First-principles data

Calculations on a S adatom on Ru(10-10) with RPBE (remark: not checked against measurements; the program warned about an electronic state; the slab's magnetism may be an artefact) yield an adsorption energy from the free atom (negative if bound) of -5.420 eV. Calculations on Mg single adatom on anatase TiO2 (101), no adsorbates with rev-vdW-DF2 (remark: the same calculation in r2SCAN+rVV10 missed its lab check on metal adatoms; the adatom is metastable, as it's lower once it enters or rearranges the surface; it lies within the top layers, so is no ordinary adatom) yield an adsorption energy from the free atom (negative if bound) of -2.777 eV.